First-principles data

Calculations on Sn incorporated on the Ta sublattice (Sn_Ta) in M-type YTaO4 (site fraction 1/4) with DD-r²SCANH yield a computed gap between the highest occupied and lowest unoccupied levels of 0.000 eV, a net spin magnetisation per cell of 1 Bohr magnetons and a maximum local spin moment of 0.330 Bohr magnetons.